{"compound": "Co4NiPtGa6", "space_group": "I4/mmm", "method": "r2SCAN+rVV10", "remark": "doubtful: the cell and its end members may not have kept one structure", "energy of mixing from Co2NiGa3 and Co2PtGa3 in the P4/mmm structure [meV/atom]": -1.262}